{"formula": "Tl2Cu2ZrS4", "sg": "P-1", "case": "P substituting for S (3-fold site), 1 in 12", "xc": "HSE06", "substitution energy [eV]": 2.23}
{"formula": "Nb2Ru6B", "sg": "Fm-3m", "case": "(111) surface, 4.5 Å film", "xc": "HSE12", "remark": "doubtful: it includes the strain energy of another functional's geometry", "surface energy [J/m²]": 2.96}